Computed values

ωB97X-D3(BJ) predicts that the gas-phase ligand exchange Ta((CH3)3CN)(N(CH3)2)3 + Si2H6 → TaH((CH3)3CN)(N(CH3)2)2 + CH3N(CH3)SiH2SiH3 has a length of the newly formed Ta–H bond in the first product of 1.82 Å, a Mayer bond order of the first product's new tantalum–hydrogen bond of 0.98, a q_Ta (Hirshfeld, product 1) of 0.59 e, an interatomic distance R(Si-N) of the newly created bond in the second product of 1.72 Å, a Mayer bond order of the new Si-N bond in the second product of 1.12 and a net charge on the second product's reaction-site silicon from Hirshfeld population analysis of 0.26 e. ωB97X-D3(BJ) gives the silylation channel of the gas-phase SiH3N(CH3)2 + SiH2Cl2 reaction leading to SiH3SiHCl2 + HN(CH3)2 a reaction entropy ΔSr (298 K, 1 bar) of 9.9 J/(mol K) and a change in zero-point energy on reaction of 5.0 kJ/mol. r²SCAN+rVV10 + transition-state theory with a kT/h prefactor predicts that regular Al-O bond near the a-Al2O3/a-In3GaZn2O8 interface (2.8 Å into the amorphous Al2O3 from interface 2, total charge 0, reaction: Al-O + H2O → Al-OH + H-O) (remark: one path at one site in one model; the bonds that change differ from those named; may include a change elsewhere in the stack; not checked against measurements) has a lg(kf/s⁻¹), ZPE-corrected, at 125 °C of 7.7 and a lg(kf/s⁻¹), ZPE-corrected, at 400 °C of 10.0. LAK on r²SCAN geometries gives an H atom (neighbours Ga at 1.64 Å (which has 3 O), Zn at 1.75 Å (3 O); nearest O at 2.87 and 2.92 Å) at an O vacancy holding one H (charge 0; as H on metal; the missing O was bonded to 1 In, 1 Ga and 1 Zn; nearest metals Zn at 1.7 Å, Ga at 1.9 Å, In at 2.8 Å, Ga at 3.2 Å and Zn at 3.7 Å) in amorphous InGaZnO4 of low density (4.75 g/cm³) (remark: a learned potential made the glass; it may ionize in a larger cell; this form is never the stable one in HSE06) a s-projected atomic spin population (PAW sphere) of 0.006 electrons. rev-vdW-DF2 predicts that Sc(CH3C(O)CHC(CH2)O) adsorbed on Al/Sc-terminated Al3Sc(111) (remark: this method missed its lab check) has a formation energy w.r.t. Sc(s) + CH4(g) + H2O(g) + H2(g) of 2.39 eV. RPBE//rev-vdW-DF2 predicts that the dissociation of adsorbed BHF into adsorbed BF and H on W(110) (remark: not checked against measurements) has a reaction energy relative to isolated adsorbed species, without coadsorbate interactions of -0.28 eV. rev-vdW-DF2//r²SCAN+rVV10 predicts that the reaction In(NMe2)2* + F* + Ga(NMe2)3(g) → In(NMe2)3* + GaF(NMe2)2(g) at a top In atom (originally bonded to 3 O and 3 F) on fluorinated bixbyite In2O3(111), with 3.4 F per nm² (1.78 nm² cell) (remark: not checked against measurements; a state may be metastable) has a reaction energy for uptake of the ligand of 0.66 eV. scalar-relativistic LDA predicts that an isolated pair of neutral Fe and I atoms (lowest electronic state found, head-on collision, by centre-of-mass energy) (remark: not checked against measurements) has a distance of closest approach at 1 eV of 1.779 Å, a distance of closest approach at 3 eV of 1.710 Å, a distance of closest approach at 10 eV of 1.563 Å, a distance of closest approach at 30 eV of 1.362 Å, a distance of closest approach at 100 eV of 1.097 Å and a distance of closest approach at 300 eV of 0.862 Å.